| formula | system | theory | remark | result |
|---|---|---|---|---|
| amorphous phase of InGaZnO4 (3 K/ps quench) | O atom (bonded to 1 Ga and 2 Zn; 3.60 Å from the defect) at an O vacancy holding one H (charge -1; as H on metal; the missing O was bonded to 3 Ga; nearest metals Ga at 1.7 Å, Ga at 2.0 Å, Ga at 2.2 Å, Ga at 3.0 Å and Zn at 3.3 Å) | LAK on r²SCAN geometries | such values missed their lab check; a learned potential made the glass; metals trap two of the electrons, and in HSE06 such forms are almost never as stable as charge +1 | quadrupole coupling C_Q of ¹⁷O 2.38 MHz |
| amorphous In-Zn oxide (In:Zn = 5:1) | O atom (bonded to 2 In and 1 Zn; 2.79 Å from the defect) at an O vacancy (charge +2; the missing O was bonded to 2 In and 2 Zn; nearest metals Zn at 2.3 Å, In at 2.4 Å, In at 2.4 Å, Zn at 2.7 Å and In at 3.8 Å) | DFT (r2SCAN) | such values missed their lab check; a learned potential made the glass | quadrupole coupling C_Q of ¹⁷O 4.79 MHz; field-gradient asymmetry η 0.45 |
| amorphous InGaZnO_x (In/Ga/Zn molar ratio 1/2/1) | O atom (bonded to 2 In and 2 Ga; 3.17 Å from the defect) at interstitial H (charge -1; as H on metal; nearest metals Ga at 1.7 Å, In at 2.1 Å, Zn at 3.5 Å, Ga at 3.6 Å and Ga at 3.8 Å) | DFT (r2SCAN) | such values missed their lab check; a learned potential made the glass; usually not the lowest form at this charge; includes a lasting rearrangement of the glass | quadrupole coupling C_Q of ¹⁷O -1.84 MHz; field-gradient asymmetry η 0.65 |
| indium zinc oxide (amorphous, 1 In per 5 Zn) | O atom (bonded to 4 Zn; 2.72 Å from the defect) at an O vacancy holding two H (charge 0; as two H on metals; the missing O was bonded to 4 Zn; nearest metals Zn at 1.7 Å, Zn at 2.0 Å, Zn at 2.1 Å, Zn at 2.6 Å and In at 3.1 Å) | LAK on r²SCAN geometries | such values missed their lab check; a learned potential made the glass | quadrupole coupling C_Q of ¹⁷O -2.03 MHz |
| amorphous In2O3 | O atom (bonded to 4 In at 2.07 to 2.38 Å), defect-free, quenched sample 6 | HSE06 on r²SCAN geometries | such values missed their lab check; a learned potential made the glass | quadrupole coupling C_Q of ¹⁷O 3.02 MHz |
| am-Ga2O3 | O atom (bonded to 3 Ga; 3.49 Å from the defect) at an O vacancy holding one H (charge +1; as H on metal; the missing O was bonded to 3 Ga; nearest metals Ga at 1.6 Å, Ga at 2.8 Å, Ga at 3.0 Å, Ga at 3.1 Å and Ga at 3.3 Å) | DFT (r2SCAN) | such values missed their lab check; a learned potential made the glass | quadrupole coupling C_Q of ¹⁷O 4.60 MHz; field-gradient asymmetry η 0.26 |
| amorphous In-Ga-Zn oxide (In:Ga:Zn = 4:1:1) | O atom (bonded to 2 In, 1 Ga and 1 Zn; 3.89 Å from the defect) at an O vacancy (charge +2; the missing O was bonded to 2 In, 1 Ga and 1 Zn; nearest metals Zn at 2.2 Å, Ga at 2.3 Å, In at 2.5 Å, In at 2.5 Å and Ga at 3.2 Å) | DFT (r2SCAN) | such values missed their lab check; a learned potential made the glass; includes a lasting rearrangement of the glass | quadrupole coupling C_Q of ¹⁷O -1.90 MHz; field-gradient asymmetry η 0.13 |
| gallium zinc oxide (amorphous, 5 Ga per 1 Zn) | O atom (bonded to 3 Ga; 2.80 Å from the defect) at an O vacancy (charge 0; the missing O was bonded to 2 Ga and 1 Zn; nearest metals Ga at 1.2 Å, Ga at 1.6 Å, Zn at 2.5 Å, Ga at 3.1 Å and Ga at 3.3 Å) | LAK on r²SCAN geometries | such values missed their lab check; a learned potential made the glass | quadrupole coupling C_Q of ¹⁷O 5.90 MHz |
| amorphous InGaZnO_x (In/Ga/Zn molar ratio 1/4/1) | O atom (bonded to 1 In and 2 Ga; 3.16 Å from the defect) at an O vacancy holding one H (charge +1; as H on metal; the missing O was bonded to 1 In, 1 Ga and 1 Zn; nearest metals Ga at 1.9 Å, In at 2.1 Å, Zn at 2.2 Å, Ga at 3.5 Å and Zn at 3.6 Å) | HSE06 on r²SCAN geometries | such values missed their lab check; a learned potential made the glass | quadrupole coupling C_Q of ¹⁷O 5.07 MHz |
| amorphous Ga-Zn oxide (Ga:Zn = 2:1) | O atom (bonded to 3 Ga; 2.71 Å from the defect) at an O vacancy with one H 2.2 Å away (charge -1; as H on metal; the missing O was bonded to 2 Ga and 1 Zn; the metals nearest to the vacant site are Ga at 1.2 Å, Zn at 1.9 Å, Ga at 2.4 Å, Ga at 2.7 Å and Zn at 3.1 Å) | DFT (r2SCAN) | such values missed their lab check; a learned potential made the glass; metals trap two of the electrons | quadrupole coupling C_Q of ¹⁷O 6.40 MHz; field-gradient asymmetry η 0.24 |
| amorphous In-Ga-Zn oxide (In:Ga:Zn = 2:3:1) | O atom (bonded to 2 Ga and 1 Zn at 1.82 to 1.98 Å), defect-free, quenched sample 4 | DFT (r2SCAN) | such values missed their lab check; a learned potential made the glass | quadrupole coupling C_Q of ¹⁷O 3.93 MHz; field-gradient asymmetry η 0.52 |
| indium zinc oxide (amorphous, 2 In per 1 Zn) | O atom (bonded to 1 In and 3 Zn; 3.73 Å from the defect) at two interstitial H from a split H2 (charge 0; as one H on metal and a hydroxyl; the metals nearest to either H are Zn at 1.7 Å, In at 2.1 Å, In at 2.6 Å, In at 2.8 Å and In at 2.9 Å) | HSE06 on r²SCAN geometries | such values missed their lab check; a learned potential made the glass | quadrupole coupling C_Q of ¹⁷O -1.40 MHz |
| gallium zinc oxide (amorphous, 1 Ga per 2 Zn) | O atom (bonded to 2 Ga and 1 Zn at 1.81 to 1.89 Å), no defects, quench #7 | HSE06 on r²SCAN geometries | such values missed their lab check; a learned potential made the glass | quadrupole coupling C_Q of ¹⁷O 5.31 MHz |
| indium gallium oxide (amorphous, 1 In per 5 Ga) | O atom (neighbours Ga at 1.90 Å (which has 4 O), Ga at 2.00 Å (3 O), Ga at 2.02 Å (3 O), In at 2.31 Å (6 O); 2.87 Å from the defect) at an O vacancy holding one H (charge -1; as H on metal; the missing O was bonded to 3 Ga; nearest metals Ga at 2.0 Å, Ga at 2.2 Å, Ga at 2.2 Å, Ga at 3.4 Å and In at 3.5 Å) | HSE06 on r²SCAN geometries | such values missed their lab check; a learned potential made the glass; it may ionize in a larger cell; metals trap two of the electrons, and in HSE06 such forms are almost never as stable as charge +1 | quadrupole coupling C_Q of ¹⁷O -2.78 MHz; field-gradient asymmetry η 0.59 |
| indium gallium oxide (amorphous, 1 In per 1 Ga) | O atom (bonded to 1 In and 2 Ga at 1.82 to 2.11 Å) (the lower in coupling of 2 such), no defects, quench #7 | DFT (r2SCAN) | such values missed their lab check; a learned potential made the glass | quadrupole coupling C_Q of ¹⁷O 5.06 MHz; field-gradient asymmetry η 0.48 |
| indium gallium oxide (amorphous, 1 In per 2 Ga) | O atom (bonded to 3 Ga; 3.79 Å from the defect) at interstitial H (charge -1; as H on metal; nearest metals Ga at 1.8 Å, In at 2.0 Å, In at 2.1 Å, Ga at 3.0 Å and Ga at 3.6 Å) | DFT (r2SCAN) | such values missed their lab check; a learned potential made the glass; usually not the lowest form at this charge | quadrupole coupling C_Q of ¹⁷O 4.82 MHz; field-gradient asymmetry η 0.61 |
| amorphous InGaZnO_x (In/Ga/Zn molar ratio 1/3/6) | O atom (bonded to 1 In and 3 Zn; 3.43 Å from the defect) at two interstitial H from a split H2 (charge 0; as one H on metal and a hydroxyl; the metals nearest to either H are Zn at 1.7 Å, Zn at 1.8 Å, Ga at 2.3 Å, Zn at 2.5 Å and In at 2.7 Å) | DFT (r2SCAN) | such values missed their lab check; a learned potential made the glass; the sign means little, as η is near 1 | quadrupole coupling C_Q of ¹⁷O -1.67 MHz; field-gradient asymmetry η 0.91 |
| indium gallium oxide (amorphous, 2 In per 1 Ga) | O atom (bonded to 2 In and 2 Ga; 3.10 Å from the defect) at an O vacancy (charge +2; the missing O was bonded to 2 In and 1 Ga; nearest metals In at 2.2 Å, In at 2.2 Å, Ga at 2.9 Å, In at 3.1 Å and Ga at 3.2 Å) | LAK on r²SCAN geometries | such values missed their lab check; a learned potential made the glass | quadrupole coupling C_Q of ¹⁷O 4.32 MHz |
| amorphous InGaZnO_x (In/Ga/Zn molar ratio 3/1/2) | O atom (bonded to 3 In and 1 Ga; 3.41 Å from the defect) at interstitial H (charge -1; as H on metal; nearest metals Ga at 1.7 Å, In at 1.9 Å, In at 2.3 Å, Zn at 3.2 Å and Ga at 3.5 Å) | DFT (r2SCAN) | such values missed their lab check; a learned potential made the glass; usually not the lowest form at this charge; the sign means little, as η is near 1 | quadrupole coupling C_Q of ¹⁷O -2.78 MHz; field-gradient asymmetry η 0.96 |
| indium zinc oxide (amorphous, 1 In per 2 Zn) | O atom (bonded to 1 In and 3 Zn; 3.47 Å from the defect) at an O vacancy (charge +2; the missing O was bonded to 1 In and 3 Zn; nearest metals Zn at 1.8 Å, In at 2.5 Å, Zn at 2.5 Å, Zn at 2.6 Å and In at 3.3 Å) | LAK on r²SCAN geometries | such values missed their lab check; a learned potential made the glass; includes a lasting rearrangement of the glass | quadrupole coupling C_Q of ¹⁷O -0.86 MHz |
| indium zinc oxide (amorphous, 1 In per 1 Zn) | O atom (bonded to 2 In and 1 Zn; to 2 In and 2 Zn without the defect; 3.47 Å from the defect) at an O vacancy (charge +2; the missing O was bonded to 1 In and 3 Zn; nearest metals In at 1.9 Å, Zn at 2.2 Å, Zn at 2.6 Å, Zn at 3.0 Å and Zn at 3.3 Å) | DFT (r2SCAN) | such values missed their lab check; a learned potential made the glass; includes a lasting rearrangement of the glass | quadrupole coupling C_Q of ¹⁷O 5.30 MHz; field-gradient asymmetry η 0.53 |
| amorphous InGaZnO_x (In/Ga/Zn molar ratio 3/1/1) | O atom (bonded to 1 In and 2 Ga; 3.94 Å from the defect) at an O vacancy holding one H (charge +1; as H on metal; the missing O was bonded to 1 In and 2 Ga; nearest metals Ga at 1.9 Å, Ga at 2.2 Å, In at 2.8 Å, In at 3.4 Å and In at 3.5 Å) | LAK on r²SCAN geometries | such values missed their lab check; a learned potential made the glass | quadrupole coupling C_Q of ¹⁷O 3.78 MHz |
| amorphous InGaZnO_x (In/Ga/Zn molar ratio 5/1/6) | O atom (bonded to 1 In and 3 Zn; 3.91 Å from the defect) at an O vacancy (charge 0; the missing O was bonded to 3 In and 1 Zn; nearest metals Zn at 1.6 Å, In at 2.1 Å, In at 2.3 Å, In at 2.8 Å and In at 2.9 Å) | HSE06 on r²SCAN geometries | such values missed their lab check; a learned potential made the glass | quadrupole coupling C_Q of ¹⁷O -1.45 MHz |
| amorphous In-Ga-Zn oxide (In:Ga:Zn = 2:1:3) | O atom (bonded to 1 Ga and 3 Zn; 3.12 Å from the defect) at an O vacancy holding one H (charge -1; as H on metal; the missing O was bonded to 2 In and 1 Ga; nearest metals In at 1.9 Å, Ga at 1.9 Å, In at 2.4 Å, Zn at 2.6 Å and Zn at 3.3 Å) | HSE06 on r²SCAN geometries | such values missed their lab check; a learned potential made the glass; it may ionize in a larger cell; metals trap two of the electrons, and in HSE06 such forms are almost never as stable as charge +1 | quadrupole coupling C_Q of ¹⁷O -3.36 MHz |
| gallium zinc oxide (amorphous, 1 Ga per 1 Zn) | O atom (bonded to 2 Ga and 2 Zn; 3.87 Å from the defect) at an O vacancy holding two H (charge +2; as one H on metal and a hydroxyl; the missing O was bonded to 2 Ga and 1 Zn; nearest metals Ga at 1.7 Å, Ga at 1.9 Å, Zn at 2.3 Å, Zn at 2.7 Å and Ga at 3.4 Å) | DFT (r2SCAN) | such values missed their lab check; a learned potential made the glass | quadrupole coupling C_Q of ¹⁷O 2.72 MHz; field-gradient asymmetry η 0.44 |
| amorphous InGaZnO_x (In/Ga/Zn molar ratio 3/2/1) | O atom (bonded to 1 Ga and 2 Zn; 3.36 Å from the defect) at an O vacancy (charge 0; the missing O was bonded to 1 In and 2 Ga; nearest metals In at 1.7 Å, Ga at 1.8 Å, Ga at 2.6 Å, Ga at 3.1 Å and In at 3.8 Å) | HSE06 on r²SCAN geometries | such values missed their lab check; a learned potential made the glass | quadrupole coupling C_Q of ¹⁷O -4.77 MHz |
| indium gallium oxide (amorphous, 3 In per 1 Ga) | O atom (bonded to 4 In; 2.98 Å from the defect) at an O vacancy holding one H (charge +1; as H on metal; the missing O was bonded to 4 In; nearest metals In at 2.2 Å, In at 2.4 Å, In at 2.6 Å, In at 2.7 Å and Ga at 2.9 Å) | LAK on r²SCAN geometries | such values missed their lab check; a learned potential made the glass | quadrupole coupling C_Q of ¹⁷O 2.29 MHz |
| amorphous InGaZnO_x (In/Ga/Zn molar ratio 2/1/2) | O atom (bonded to 3 In; 2.09 Å from the defect) at interstitial H (charge +1; as a hydroxyl; nearest metals Zn at 2.5 Å, Zn at 2.6 Å, In at 2.8 Å, In at 2.8 Å and In at 3.2 Å) | DFT (r2SCAN) | such values missed their lab check; a learned potential made the glass; includes a lasting rearrangement of the glass | quadrupole coupling C_Q of ¹⁷O 4.13 MHz; field-gradient asymmetry η 0.16 |
| amorphous InGaZnO_x (In/Ga/Zn molar ratio 2/1/1) | O atom (bonded to 1 In, 1 Ga and 1 Zn at 1.81 to 2.10 Å), no defects, quench #8 | HSE06 on r²SCAN geometries | such values missed their lab check; a learned potential made the glass | quadrupole coupling C_Q of ¹⁷O 5.42 MHz |
| indium zinc oxide (amorphous, 1 In per 3 Zn) | O atom (bonded to 1 In and 3 Zn; 2.97 Å from the defect) at an O vacancy (charge +2; the missing O was bonded to 2 In and 2 Zn; nearest metals Zn at 2.1 Å, Zn at 2.5 Å, In at 2.5 Å, Zn at 2.9 Å and In at 2.9 Å) | HSE06 on r²SCAN geometries | such values missed their lab check; a learned potential made the glass; includes a lasting rearrangement of the glass | quadrupole coupling C_Q of ¹⁷O -2.00 MHz |
| gallium zinc oxide (amorphous, 1 Ga per 5 Zn) | O atom (neighbours Zn at 1.82 Å (which has 3 O), Zn at 1.98 Å (4 O), Zn at 2.03 Å (4 O), Zn at 2.03 Å (4 O); 3.03 Å from the defect) at an O vacancy (charge +2; the missing O was bonded to 5 Zn; nearest metals Zn at 2.3 Å, Zn at 2.3 Å, Zn at 2.4 Å, Zn at 2.6 Å and Zn at 2.7 Å) | LAK on r²SCAN geometries | such values missed their lab check; a learned potential made the glass; includes a lasting rearrangement of the glass | quadrupole coupling C_Q of ¹⁷O 3.04 MHz; field-gradient asymmetry η 0.21 |